With PBEsol, we obtain for the (10-10) surface plane of ZrRhGa (No. 189) (12.5 Å film) an electron work function of 4.10 eV.